r²SCAN predicts that YSbV2O8 (space group P2) (remark: without LO-TO splitting) has a top zone-centre optical mode of 939 cm⁻¹.

PBEsol+U gives SbCrF6 (space group R-3) (remark: without LO-TO splitting) a top zone-centre optical mode of 541 cm⁻¹.

SevenNet-l3i5 (machine-learned potential) gives Lu2Ge2O7 (space group C2/m) (remark: without LO-TO splitting) a top zone-centre optical mode of 927 cm⁻¹.

PBEsol predicts that V3Ni2 (space group I4/mmm) (-1% axial strain in the [001] direction) (remark: without LO-TO splitting) has a top zone-centre optical mode of 323 cm⁻¹.